DFT results

HSE06 run on Al3Au3SeS5 (Cm) finished: volumetric mass density = 6.300 g/cm³, mean NN distance = 2.333 Å, a-axis lattice constant = 6.207 Å, cell length b = 10.75 Å, c lattice constant = 7.489 Å, angle β between the conventional lattice vectors a and c = 106.1 degrees